With DFT-PBE, we obtain for monoclinic AlGaO3 (C2/m) (remark: doubtful: it includes the strain energy of another functional's geometry) an energy of mixing from Ga2O3 and Al2O3 in the C2/m structure of -6.401 meV/atom.